DFT results

r2SCAN+D3(BJ) predicts that Ba2CaSrTaNbO9 in P3m1, trigonal (remark: doubtful) has a hole effective mass (harmonic mean over directions) of 1.995 mₑ.